DFT results

formula  symmetry  case  method  remark  result
Cr$_{2}$CoC  Pnma  (100) face, 7.7 Å film  MACE-MPA-0 (machine-learned potential)  -  surface energy 3.0 J/m²
Ta5Mo4  I4/mmm  (100) surface, 19.3 Å film  HSE06  -  computed band gap 0.0 eV
SrInGaO4  Imma  -  SOGGA11  -  energy of formation -1.6 eV per atom
Hf$_{2}$SiAsTe$_{2}$  -  neutral Hf antisite on the Te site in a sheet, 54-atom cell  TM  -  density of states within about 0.4 eV of the Fermi level 0.308 states/eV per atom
Sr$_{3}$Pt$_{4}$Al$_{4}$  I$\bar{4}$2m  neutral Al antisite on the Pt site, 33-atom cell  HSE06  -  density of states within about 0.4 eV of the Fermi level 0.340 states/eV per atom
Cd$_{6}$SeTe$_{5}$  P1  Br dopant on a Se site, 1 in 4  PBEsol  -  substitution energy 0.5 eV
CaMoSiO$_{5}$  C2/c  Al dopant on a Si site, 1 in 4  HSE06  -  net spin moment of the cell 7 μB
Ti$_{4}$NbGa$_{3}$  I4/mmm  (100) face, 8.7 Å film  HSE06  -  work function 4.6 eV
Pt$_{9}$In$_{2}$Bi  P4/mmm  neutral Pt vacancy defect (site 2 of 4), 24-atom cell  r2SCAN+SOC  -  density of states within about 0.4 eV of the Fermi level 0.446 states/eV per atom
Fe$_{2}$PtNi  I$\bar{4}$m2  -  PET-OMat-S (machine-learned potential)  -  volume 13 Å³ per atom
Sr$_{4}$Au$_{2}$N  I4/mmm  (001) face, 15.7 Å film  HSE06  doubtful  density of states within about 0.2 eV of the Fermi level 0.439 states/eV per atom
Rb$_{2}$VSe$_{5}$  C2  (001) face, 9.8 Å film  PBEsol  not the ground state  electron affinity 3.9 eV
MgYbGa$_{4}$  P$\bar{6}$m2  -  SevenNet-0 (machine-learned potential)  -  shear modulus (Hill average) 12.67 GPa; Young's modulus (Hill average) 35.01 GPa; elastic constant C11 70.39 GPa; elastic constant C12 51.43 GPa; elastic constant C13 38.29 GPa; elastic constant C33 56.11 GPa
Zr$_{2}$Ti$_{2}$N$_{3}$  C2/m  -  r2SCAN  -  density of states within about 0.2 eV of the Fermi level 0.461 states/eV per atom
PtBrCl$_{2}$  C2/c  -  r2SCAN  doubtful  hole mass (harmonic mean over directions) 1.201 m_e
Y$_{2}$IrRh$_{3}$Ge$_{4}$  C222  -  r2SCAN  -  density of states within about 0.4 eV of the Fermi level 0.435 states/eV per atom
Ta$_{3}$B$_{2}$As  P6$_{3}$/mmc  neutral Ta self-interstitial, 36-atom cell  TM  -  density of states within about 0.4 eV of the Fermi level 0.280 states/eV per atom
RhNiCuZn  F$\bar{4}$3m  -  vdW-DF-cx  doubtful: it includes the strain energy of another functional's geometry  energy of formation -0.1 eV per atom
LaPtAs  P$\bar{6}$m2  -  PBEsol  -  density of states within about 0.2 eV of the Fermi level 0.382 states/eV per atom; mean Fermi velocity 3.598 10⁵ m/s; shear modulus (Hill average) 44.39 GPa; Young's modulus (Hill average) 117.8 GPa; elastic constant C11 210.4 GPa; elastic constant C12 130.9 GPa
AgNCO  P2$_{1}$/m  Ru dopant on an Ag site, 1 in 8  r2SCAN+rVV10  -  lattice constant a 3.256 Å; lattice constant b 6.012 Å; lattice constant c 5.694 Å; mean distance from the doped site to its 2 nearest neighbours 2.073 Å; change in volume per atom -1.028 %
Cu$_{2}$ZnGeTeSe$_{3}$  Cm  -  PET-MAD-S 1.6 (machine-learned potential)  -  transverse speed of sound in a polycrystal 2.148 km/s; elastic Debye temperature 251.1 K
3R-WS2  R3m  sheet, 1 layer  rev-vdW-DF2  -  energy of formation -0.9 eV per atom
CaAuZn$_{2}$Ge  I4mm  neutral Ca antisite on the Au site, 25-atom cell, from the pure elements  WC  doubtful: it includes the strain energy of another functional's geometry  defect formation energy 1.9 eV
Mg2RhAu  Fm-3m  (110) surface, 8.9 Å film  r2SCAN  -  mean distance to the nearest neighbour 2.694 Å; distance between the film's outermost nuclei 7.041 Å; shortest distance between two atoms 2.631 Å